Simulation summary

the reaction Al(CH3)2Cl* → Al(CH3)2* + Cl* on Al-terminated θ-CuAl2(001) precovered with 10.9 N per nm² (1.46 nm² cell) was studied in rev-vdW-DF2 (remark: the surface itself rearranges; may include a further rebuilding of the surface), where its Al-Cl bond length in the transition state (breaking bond) equals 3.30 angstrom, its ν_imag of the transition state (magnitude, slab frozen) equals 43 cm^-1, its q_Bader(ads) at the TS equals -0.03 e and its ZPE correction to the forward barrier equals -0.02 eV.
Within r2SCAN, hydrogen interstitial (H_i) in amorphous In-Zn oxide with In:Zn = 1:1 (charge state +1, H forms a hydroxyl on an O with one Zn (1.99 Å) and two In neighbours (2.15, 2.22 Å), nearest other O 1.66 Å from H) (remark: a learned potential made the glass; this method's wavenumbers just missed their lab check) is found to have a harmonic O–H bond-stretching wavenumber of 3150 cm^-1, a d_O-H of 0.995 angstrom and a q_Bader(H) of 0.62 e.